crystal & symmetry & method & colour CIELAB (L*) & colour CIELAB (a*) & colour CIELAB (b*) & colour CIELAB (C*) \\
\hline
Ba3Zn8 & Immm & r2SCAN meta-GGA & 85 & -3 & 13 & 13 \\
BaAgAu2Zn & I-4m2 & r2SCAN meta-GGA & 84 & -2 & 6 & 7 \\
SrMgAl & Pnma & r2SCAN meta-GGA & 81 & 4 & 1 & 5 \\
HfCuAgZn & F-43m & r2SCAN meta-GGA & 71 & 11 & 7 & 13 \\
Ca2Pt4AgSb3 & P-4m2 & r2SCAN meta-GGA & 73 & 0.00 & 3 & 3 \\
Sc6BBi2 & Fm-3m & r2SCAN meta-GGA & 76 & -2 & 9 & 9 \\
BaScBi & I4/mmm & r2SCAN+rVV10 & 68 & -1 & 1 & 1 \\
Ca2Ru2Ge2C & C2/m & r2SCAN meta-GGA & 72 & -1 & -4 & 4 \\
Sc4CuZn & P4/mmm & r2SCAN meta-GGA & 76 & -3 & 7 & 7 \\
Sc3S4 & C2/m & r2SCAN meta-GGA & 47 & -1 & -16 & 16 \\
LaIrPdSb2 & P4/nmm & r2SCAN meta-GGA & 69 & 0.00 & -1 & 1 \\
HoPd2Si & Pnma & r2SCAN meta-GGA & 78 & -1 & 6 & 6 \\